r²SCAN run on Ca2CuUS5 in Cmc21 finished: electron effective mass me* along the c direction = 10 m_e, me*[100] = 11 m_e, effective electron mass in the b direction = 24 m_e
r2SCAN+rVV10 run on InZnSbF₆ in P3, no. 143 finished: in-plane electron effective mass m*ab = 0.73 m_e, electron effective mass me* along the c direction = 0.92 m_e
r²SCAN run on Cu4O(PO4)2 in P-1 finished: effective electron mass at 19° to the ab-plane normal = 9.6 m_e, effective mass of electrons at an angle of 17° to [1−10] = 11 m_e, effective mass of electrons at an angle of 20° to [110] = 17 m_e
r2SCAN+U+rVV10 run on MnPb₂CsCl₈ in P-1, no. 2 finished: effective mass of electrons at an angle of 15° to [110] = 19 m_e
r2SCAN+rVV10 run on UOI in C2/m finished: effective electron mass in the b direction = 2.4 m_e, effective electron mass at 3° to the ab-plane normal = 39 m_e
r²SCAN run on Ba5Ti2N6 in P-1 finished: electron effective mass m* along a direction tilted 19° from the reciprocal axis a* = 0.81 m_e, effective electron mass along a direction 13° from [010] = 1.0 m_e, effective electron mass at 7° to the ab-plane normal = 1.9 m_e
r2SCAN+rVV10 run on HfInF₅ in Immm, no. 71 finished: effective electron mass in the b direction = 0.45 m_e, me*[100] = 0.66 m_e, electron effective mass me* along the c direction = 0.82 m_e
r2SCAN+rVV10 run on C₂₁H₁₄F₂OS in P2₁, no. 4 finished: effective mass of electrons at an angle of 3° to [101] = 1.6 m_e, effective mass of electrons in the [10−1] direction = 4.8 m_e, effective electron mass in the b direction = 6.6 m_e
r²SCAN run on ThMnSe₃ in Cmcm, no. 63 finished: me*[100] = 1.0 m_e, electron effective mass me* along the c direction = 1.1 m_e, effective electron mass in the b direction = 1.4 m_e
r2SCAN+U run on KBaUCl6 in P-31c finished: in-plane electron effective mass m*ab = 10 m_e, electron effective mass me* along the c direction = 9.6 m_e
r2SCAN+rVV10 run on Y₂SeS₂ in Immm, no. 71 finished: me*[100] = 0.25 m_e, electron effective mass me* along the c direction = 0.60 m_e, effective electron mass in the b direction = 1.5 m_e
r²SCAN run on TaAgCa₂O₆ in P2₁/m, no. 11 finished: effective electron mass in the b direction = 1.0 m_e, effective mass of electrons at an angle of 6° to [101] = 1.5 m_e, effective mass of electrons at an angle of 5° to [10−1] = 5.3 m_e
r²SCAN run on SrVTeO6 in P-31c finished: in-plane electron effective mass m*ab = 14 m_e
r²SCAN run on RbCdClF2 in P4mm finished: in-plane electron effective mass m*ab = 0.48 m_e, electron effective mass me* along the c direction = 0.42 m_e
r2SCAN+rVV10 run on CdAsSe₂Cl in C2/m, no. 12 finished: effective electron mass in the b direction = 0.14 m_e, conduction-band effective mass at 2° from the c axis = 0.63 m_e, electron effective mass m* along a direction tilted 2° from the reciprocal axis a* = 2.2 m_e
r²SCAN run on HgSiF₆ in R-3, no. 148 finished: in-plane electron effective mass m*ab = 0.74 m_e, electron effective mass me* along the c direction = 0.67 m_e
r2SCAN+rVV10 run on Cs2Ca2BiSb in P4mm finished: in-plane electron effective mass m*ab = 0.21 m_e, electron effective mass me* along the c direction = 0.27 m_e
r²SCAN run on EuSi₆ON₈ in Imm2, no. 44 finished: effective electron mass in the b direction = 0.43 m_e, me*[100] = 0.44 m_e, electron effective mass me* along the c direction = 0.54 m_e
r²SCAN run on IrNaK₂F₆ in I4/m, no. 87 finished: in-plane electron effective mass m*ab = 2.6 m_e, electron effective mass me* along the c direction = 1.8 m_e
r²SCAN run on CuEuLaO₄ in I4mm, no. 107 finished: in-plane electron effective mass m*ab = 0.56 m_e
r²SCAN run on PtHgCuO₄ in Imma, no. 74 finished: effective electron mass in the b direction = 0.38 m_e, electron effective mass me* along the c direction = 0.46 m_e, me*[100] = 0.55 m_e
r2SCAN+rVV10 run on C₁₁H₁₁NO₅Zn in P-1, no. 2 finished: electron mass 17° off the a-axis = 14 m_e, effective mass of electrons at an angle of 20° to [1−11] = 20 m_e
r²SCAN run on Cu2HfTeSeS in C2/m finished: effective electron mass in the b direction = 0.27 m_e, effective mass of electrons at an angle of 28° to [101] = 1.2 m_e, effective mass of electrons at an angle of 23° to [10−1] = 1.9 m_e
r²SCAN run on Mo₂RuSe₄ in P-1, no. 2 finished: conduction-band effective mass at 9° from the c axis = 0.37 m_e, effective electron mass along a direction 12° from [010] = 0.95 m_e, electron effective mass m* along a direction tilted 11° from the reciprocal axis a* = 3.6 m_e
r2SCAN+U+rVV10 run on Rb2WSCl5 in I4mm finished: in-plane electron effective mass m*ab = 4.5 m_e, electron effective mass me* along the c direction = 2.1 m_e
r²SCAN run on Li5AmO5 in C2/m finished: effective electron mass in the b direction = 2.0 m_e, effective electron mass at 10° to the ab-plane normal = 19 m_e
r2SCAN+U run on MnCo₂Na₂O₆ in C2/m, no. 12 finished: electron effective mass m* along a direction tilted 19° from the reciprocal axis a* = 1.9 m_e, effective electron mass in the b direction = 3.1 m_e, conduction-band effective mass at 19° from the c axis = 3.3 m_e
r2SCAN+rVV10 run on Cu₂FrCl₆ in C2/m, no. 12 finished: me*[100] = 0.59 m_e
r2SCAN+U+rVV10 run on C₉H₁₀CoO₉ in P-1, no. 2 finished: effective electron mass at 9° to the ab-plane normal = 1.9 m_e, effective mass of electrons at an angle of 10° to [110] = 4.0 m_e, effective mass of electrons at an angle of 11° to [1−10] = 7.7 m_e
r²SCAN run on Mg₃Sr₄F₁₄ in P-62m, no. 189 finished: in-plane electron effective mass m*ab = 0.56 m_e, electron effective mass me* along the c direction = 0.52 m_e
r²SCAN run on PaInNiS₃ in Cmcm, no. 63 finished: me*[100] = 3.5 m_e, electron effective mass me* along the c direction = 13 m_e, effective electron mass in the b direction = 25 m_e
r²SCAN run on Tb-AV-22 (K₃TbSi₃O₁₀H₂) finished: effective electron mass in the b direction = 0.46 m_e, electron effective mass me* along the c direction = 0.50 m_e, me*[100] = 0.51 m_e